First-principles data

r2SCAN meta-GGA gives an O atom (neighbours Ga at 1.82 Å (which has 4 O), Ga at 1.88 Å (4 O), In at 2.22 Å (6 O); 1.54 Å from the defect) at an O vacancy holding one H (charge +1; as H on metal; the missing O was bonded to 2 Ga and 1 Zn; nearest metals Ga at 1.8 Å, Ga at 2.0 Å, Zn at 2.7 Å, Zn at 2.9 Å and Zn at 3.2 Å) in amorphous InGaZnO4 generated with a cooling rate of 3 K/ps (remark: such values missed their lab check; a learned potential made the glass) a quadrupole coupling C_Q of ¹⁷O of 3.56 MHz and a field-gradient asymmetry η of 0.44.